Calculated properties

formula & space group & system & theory & result \\
\hline
KNa2Cl3 & Immm & - & PBEsol & maximum first-shell K–neighbour separation r_max 3.035 Å \\
lisitsynite (KBSi2O6) & - & +1.5% [001] uniaxial strain & r2SCAN & maximum first-shell K–neighbour separation r_max 2.693 Å; average lateral strain -0.257 % \\
K2Hf2O5 & #52 & under biaxial strain of -0.75% in the (001) plane & PBEsol & maximum first-shell K–neighbour separation r_max 2.687 Å; strain component in the direction normal to (001) 0.802 % \\
RbKS3 & #36 & -1.5% [001] uniaxial strain & PBEsol & maximum first-shell K–neighbour separation r_max 3.681 Å; average lateral strain 0.349 % \\